| Crystal | Case | Theory | Remark | Core-level Zn 2p3/2 binding energy (from the vacuum level of the adsorbate-free surface, calibrated to one measured line) [eV] |
|---|---|---|---|---|
| wurtzite ZnO(10$\bar{1}$0) face after fluorination to 11.9 F atoms per nm² | surface Zn atom (bonded to 2 F and O, and to Cl of the adsorbate; 1.4 Å below the adsorbate-free surface's top heavy atom) beside intact adsorbed HfCl4, coverage 0.75 per nm² | PBEsol ΔSCF on r2SCAN+rVV10 geometries | its lab check passed, but had no case like this; the surface is metastable, as it has a lower form; its calibration, in a metal, may not carry over; at best metastable, as a reacted form is lower; a bond of the surface opens | 1028.80 |